Simulation summary

According to r²SCAN+rVV10, a loss peak (mostly the symmetric C-H stretch of CH3 bonded to Si) in the infrared difference spectrum (after less before, reacting groups only, field normal to the surface, 20 cm-1 line width) of the step O-SiMe3* + ZnEt2 → O-ZnEt* + SiMe3Et (earlier: SiMe3(NMe2) binds at O-H and loses NMe2 as HNMe2) on Q³ α-cristobalite SiO2(101) surface (4.9 SiOH nm⁻²) (cell covering 1.6 square nanometres) (remark: not checked against measurements; the product may have lower forms) has a lost infrared intensity, normalised to one cell and quoted for a single line of matching height of 1.9 km/mol.